In4NP2As (I-42m); HISS (remark: doubtful: it includes the strain energy of another functional's geometry); E − E(Pmm2 order, 29% unlike pairs) -25.53 meV/atom